Simulation summary

r2SCAN0 predicts that rock-salt magnesium sulphide [#225] has a frequency of the q = 0 transverse optical mode of 239 cm-1. Experiment gives it a zone-centre TO phonon of 251 cm⁻¹ (NaCl type).